DFT results

Experimentally, Mg2Ge (Fm-3m) at ambient pressure has a band gap of 0.53 eV (300 K, indirect).
Task: estimate the r2SCAN result for antifluorite magnesium germanide in Fm-3m (at a pressure of 1 GPa).
Answer: calculated band-gap energy 0.42 eV

Experiment gives unstrained ZnIn2Te4 (I-4) a band gap of 1.4 eV (indirect, photoconductivity).
Task: estimate the LDA result for tetragonal zinc indium telluride (ZnIn2Te4) in I-4 (biaxially strained by -0.5% in the (001) plane).
Answer: calculated band-gap energy 0.83 eV

Experimentally, unstrained AgCl (Fm-3m) has a band gap of 3.2 eV (indirect).
Q: What does GW (G0W0 from LDA) give for NaCl-type silver chloride (biaxially strained by +1% in the (001) plane)?
A: The calculated band-gap energy is 2.28 eV.

Q: What does HSE06 give for HfGeO4 in P-4m2 (on the lattice of HfTiO4)?
A: The calculated band-gap energy is 2.30 eV.

Q: What does GW (G0W0 from PBE) give for orthorhombic O6Si2Ti in C222?
A: The calculated band-gap energy is 7.07 eV.

Q: What does HSE06@PBE give for tetragonal indium tantalate (InTaO4) in P-4m2?
A: The calculated band-gap energy is 4.63 eV.

Task: estimate the GW (G0W0 from PBE) result for tetragonal AlAs2Ga in P-4m2.
Answer: calculated band-gap energy 1.78 eV

Task: estimate the WC result for rhombohedral AlInO3 in R32 (uniaxially strained by +0.75% along [1-100]).
Answer: calculated band-gap energy 2.43 eV